Simulation summary

At the RPBE level, Y on Al's site paired with one Al vacancy in Al3Y in P63/mmc (remark: the same calculation in r2SCAN missed its lab check on diffusion in compounds) shows a defect formation energy (effective), E_f^eff, for the on-stoichiometry crystal at 300 °C of 3.07 eV.